DFT results

Cu2Pd3Zr2 in C2/m; r2SCAN meta-GGA; rigidity modulus: 54.4 GPa; E: 147 GPa; ν: 0.35; mass per unit volume: 9.46 g/cm^3; B: 158 GPa; universal anisotropic index: 1.7
Ta7DyO19 in P-6c2; r2SCAN meta-GGA; rigidity modulus: 58.1 GPa; E: 159 GPa; ν: 0.37; mass per unit volume: 8.67 g/cm^3; B: 202 GPa; universal anisotropic index: 2.9
HfSbAs in P4/nmm; r2SCAN meta-GGA; rigidity modulus: 49.5 GPa; E: 128 GPa; ν: 0.30; mass per unit volume: 9.80 g/cm^3; B: 106 GPa; universal anisotropic index: 0.82
ZnIn2Te4 in P-42m; r²SCAN+rVV10; rigidity modulus: 18.2 GPa; E: 46.5 GPa; ν: 0.28; mass per unit volume: 5.71 g/cm^3; B: 34.6 GPa; universal anisotropic index: 0.89; vs expt.: ZnIn2Te4 (β, chalcopyrite type): density = 5.82 g/cm³
NbSbO4 in P-1; r2SCAN meta-GGA; rigidity modulus: 38.7 GPa; E: 96.6 GPa; ν: 0.25; mass per unit volume: 5.53 g/cm^3; B: 61.0 GPa; universal anisotropic index: 1.7; vs expt.: NbSbO4 (stibiocolumbite, Pna21): density = 5.68 g/cm³ (calculated from unit cell, X-ray)
CoTiGe in P-62m; r2SCAN meta-GGA; rigidity modulus: 84.7 GPa; E: 218 GPa; ν: 0.29; mass per unit volume: 7.36 g/cm^3; B: 167 GPa; universal anisotropic index: 1.1
Ag2GeTe3 in Cmc21; r²SCAN+rVV10; rigidity modulus: 13.5 GPa; E: 36.9 GPa; ν: 0.37; mass per unit volume: 6.04 g/cm^3; B: 46.1 GPa; universal anisotropic index: 0.31
Sn2Cu2Ca in C2/m; r2SCAN meta-GGA; rigidity modulus: 31.2 GPa; E: 81.4 GPa; ν: 0.30; mass per unit volume: 6.37 g/cm^3; B: 68.6 GPa; universal anisotropic index: 0.98
AgTeSe3 in C2/m; r²SCAN+rVV10; rigidity modulus: 9.4 GPa; E: 25.2 GPa; ν: 0.34; mass per unit volume: 5.52 g/cm^3; B: 22.2 GPa; universal anisotropic index: 3.5
Ga7Cu4Sc3 in C2/m; r2SCAN meta-GGA; rigidity modulus: 62.2 GPa; E: 156 GPa; ν: 0.26; mass per unit volume: 6.65 g/cm^3; B: 106 GPa; universal anisotropic index: 0.23
BaSi2As2 in P42mc; r²SCAN+rVV10; rigidity modulus: 38.7 GPa; E: 95.4 GPa; ν: 0.23; mass per unit volume: 4.57 g/cm^3; B: 59.3 GPa; universal anisotropic index: 0.15
Y2BaTe4 in Pnma; r²SCAN+rVV10; rigidity modulus: 22.6 GPa; E: 57.9 GPa; ν: 0.28; mass per unit volume: 5.54 g/cm^3; B: 44.0 GPa; universal anisotropic index: 0.11
C10H16CoO10 in P-1; r²SCAN+U+rVV10; rigidity modulus: 10.8 GPa; E: 28.3 GPa; ν: 0.31; mass per unit volume: 1.89 g/cm^3; B: 18.0 GPa; universal anisotropic index: 5.9
ErPdSi in Pmmn; r2SCAN meta-GGA; rigidity modulus: 59.7 GPa; E: 154 GPa; ν: 0.29; mass per unit volume: 9.17 g/cm^3; B: 124 GPa; universal anisotropic index: 0.18
TaCuCa2O6 in P2_1/m; r2SCAN meta-GGA; rigidity modulus: 64.3 GPa; E: 164 GPa; ν: 0.28; mass per unit volume: 5.88 g/cm^3; B: 107 GPa; universal anisotropic index: 2.0
Ga8In2Cu in P4/mmm; r2SCAN meta-GGA; rigidity modulus: 10.8 GPa; E: 30.2 GPa; ν: 0.40; mass per unit volume: 6.62 g/cm^3; B: 50.6 GPa; universal anisotropic index: 1.4